Computed values

crystal; space group; system; method; remark; result
orthorhombic FeNiB2; Amm2; +2% uniaxial deformation along [010], cell otherwise fixed; AM05; -; "density of states within about 0.2 eV of the Fermi level 0.486 states/eV per atom; mean Fermi velocity 2.846 10⁵ m/s; spin polarisation near the Fermi level 2.10 %; largest spin moment on one atom 0.966 μB"
trigonal GaNb2AsS4; P-3m1; -; LAK; doubtful; density of states within about 0.2 eV of the Fermi level 0.362 states/eV per atom
tetragonal molybdenum monoarsenide (MoAs); I41md; -; GGA-PBEsol; -; "density of states within about 0.2 eV of the Fermi level 0.711 states/eV per atom; mean Fermi velocity 3.435 10⁵ m/s"
orthorhombic ordered Ta0.5Nb0.5As0.5P0.5; Imm2; -; WC; doubtful: the average over energy may be far from the value at the Fermi level itself, and can even change the other way; density of states within about 0.2 eV of the Fermi level 0.166 states/eV per atom